Compound; Space group; System; Functional; Substitutional energy [eV]
GaAl3As4; P3m1, no. 156; Zn_{Al} (site 2 of 3), on 1 of 12 sublattice sites; SG4; 1.04
FeRh6Pt; P4/mmm, no. 123; Os_{Fe}, on 1 of 4 sublattice sites; GGA-PBEsol; 0.09
dichlorobis(hydrazine)manganese(II); C2/m, no. 12; C_{N}, on 1 of 12 sublattice sites; HSE; 1.16
InGaAl2N4; P-42c, no. 112; Ge_{In}, on 1 of 4 sublattice sites; HSE; 1.38